Simulation summary

When the Zn–F complex (Zn_Sn–F_O) in cassiterite (tin dioxide) (charge 0, spin 1/2, about Cs symmetry, nucleus: Zn with 4 O at 1.97 to 2.08 Å, part of the defect, 2.3 Å from the atom with the most spin) is calculated with hybrid DFT (HSE06), the zinc-67 nuclear quadrupole coupling constant (NQCC) is 22.6 MHz, the η_EFG is 0.26, the spin density integrated over the atom's Voronoi cell is -0.004 electrons, the s contribution to the site's PAW-sphere spin magnetisation is -0.001 electrons and the p-orbital spin population in the atom's PAW sphere is -0.002 electrons.
When an Os-on-Zn substitution in wurtzite zinc oxide (P6₃mc) (charge +1, spin 3/2, about Cs symmetry, nucleus: Zn with 4 O at 1.95 Å, 3.47 Å from the atom with the most spin, mean of 2 alike) is calculated with DD-PBE0 on HSE06 geometries (remark: the ground state is unsure), the zinc-67 nuclear quadrupole coupling constant (NQCC) is 10.5 MHz and the spin density integrated over the atom's Voronoi cell is 0.013 electrons.
We ran DD-PBE0 on HSE06 geometries on the vacancy–N complex (Vac_In–N_O) in InGaZnO₄ (IGZO) (P2/m) (Ga and Zn ordered in rows, charge -1, spin 1/2, on the In site with 6 O at a mean 2.19 Å and the O site with 1 Ga and 3 In at a mean 2.15 Å, about C1 symmetry, nucleus: Zn with 4 O at 1.93 to 2.10 Å, 2.92 Å from the atom with the most spin) (remark: this charge is never the stable one) and found that its zinc-67 nuclear quadrupole coupling constant (NQCC) is 21.0 MHz and its spin density integrated over the atom's Voronoi cell is 0.001 electrons.
We ran DD-PBE0 on HSE06 geometries on the Zn–Ga complex (Zn_Al–Ga_Al) in α-alumina (charge 0, spin 1/2, about C1 symmetry, nucleus: Zn with 5 O at 1.91 to 2.16 Å, part of the defect, 2.26 Å from the atom with the most spin) (remark: HSE06, which gave the structure, may spread the hole too far) and found that its zinc-67 nuclear quadrupole coupling constant (NQCC) is 24.4 MHz and its spin density integrated over the atom's Voronoi cell is 0.043 electrons.
When the Zn–In complex (Zn_Ga–In_Ga) in beta-gallium oxide (C2/m) (charge 0, spin 1/2, on the Ga site with 4 O at a mean 1.84 Å and the Ga site with 6 O at a mean 2.00 Å, about Cs symmetry, nucleus: Zn with 4 O at 1.88 to 2.02 Å, part of the defect, 2.02 Å from the atom with the most spin) is calculated with hybrid DFT (HSE06), the zinc-67 nuclear quadrupole coupling constant (NQCC) is 28.5 MHz, the η_EFG is 0.40, the spin density integrated over the atom's Voronoi cell is 0.017 electrons, the s contribution to the site's PAW-sphere spin magnetisation is -0.005 electrons, the p-orbital spin population in the atom's PAW sphere is -0.005 electrons and the integrated d spin density inside the atomic PAW sphere is 0.027 electrons.